Simulation summary

Q: What does DFT (PBEsol) give for Mg2Zn2TeSe3 (space group R3m)?
A: The volume is 25.7 Å^3/atom.